DFT results

- orthorhombic Cs2TlPO4 [Imm2, orthorhombic]: r2SCAN meta-GGA (remark: doubtful) hole effective mass (harmonic mean over directions) 3.031 m₀
- tetragonal Ag8Zr [I4/mmm, tetragonal]: GGA-PBEsol (remark: without LO-TO splitting) highest optical phonon frequency at Γ 177 cm^-1